Calculated properties

Crystal, Method, W_sep [J/m^2], Closest atomic contact across the interface [Å], Interface dipole (ID) [eV]
cubic CsH(100) deposited on trigonal Ge2Sb2Te5(0001), r²SCAN+rVV10, 0.230, 3.78, -1.11
cubic CsF(100) deposited on orthorhombic LaOS(201), r²SCAN+rVV10, 0.562, 2.35, -1.15